Formula, Space group, System, Theory, Remark, Result
rhombohedral LuRbO2, "R-3m, #166", -, DFT (r2SCAN), -, magnetization M 0.00 μB per atom
Ag16Al8B7PSe32, P-4, -, r2SCANh, -, theoretical E_g (with SOC) 1.65 eV; ρ 5.35 g/cm^3; decomposition energy ΔE_d (compound minus competing phases) 65 meV atom⁻¹
rhombohedral Zr3KN4, "R-3m, #166", -, r2SCAN+rVV10, -, compression modulus 161 GPa
Nb3GaSi5, C2, (100) surface, DFT (r2SCAN), -, specific surface energy 2.11 J/m^2
triclinic MnMgCsSbO6, "P-1, #2", -, DFT (PBEsol), -, G 36 GPa; Young modulus 93 GPa
tetragonal Bi3Sn2W15, "P4/mmm, #123", -, r2SCAN+rVV10, -, theoretical bandgap energy 0.00 eV
tetragonal PdRuHf2As2(112) surface, "I-42d, #122", -, DFT (r2SCAN), may be polar, specific surface energy 1.76 J/m^2
rhombohedral Au4BaK2, "R-3m, #166", -, DFT (r2SCAN), -, G 5 GPa; Young modulus 13 GPa